Computed values

At the r²SCAN-L level, Th2Se5 [Pbcn] shows a theoretical band gap of 0.88 eV.